Calculated properties

With transition-state theory on optB88-vdW//r2SCAN+rVV10 (no better than guessing on published processes), we obtain for the initial uptake of MoCl5 after the inhibitor acetylacetone (enol) (100 Pa; a full layer wherever it stays) on surface pair a-Si3N4 (NH2 at 4.3 nm⁻², NH at 4.3 nm⁻²) versus a-SiO2 (OH at 4.1 nm⁻²) (precursor pressure of 10 Pa) (remark: r2SCAN+rVV10 missed its lab check on sticking probabilities; first steps on ideal surfaces, not a film's selectivity; one patch of a glass that a learned potential made; the limits are for a further step that takes 1 s or no time; the slab has a lower form; this approach missed its lab check on selectivity; uptake on Si3N4 may be too high; uptake on SiO2 may be too low) a lower limit of log10 of the uptake rate on Si3N4 over that on SiO2 at 250 °C of -52.2, a lower limit of log10 of the uptake rate on Si3N4 over that on SiO2 at 400 °C of -41.5, a lower limit of log10 of the uptake rate on Si3N4 over that on SiO2 at 550 °C of -34.4, an upper limit of log10 of the uptake rate on Si3N4 over that on SiO2 at 250 °C of -30.2, an upper limit of log10 of the uptake rate on Si3N4 over that on SiO2 at 400 °C of -24.4 and an upper limit of log10 of the uptake rate on Si3N4 over that on SiO2 at 550 °C of -20.4.